RhNiCo2W2 (No. 5), -1.6% biaxial strain parallel to (001) | optB88-vdW | calculated Eg 0.00 eV
AlV2 (No. 139) | HSE (remark: without LO-TO splitting) | highest phonon wavenumber at q = 0 (without LO–TO splitting) 355 cm^-1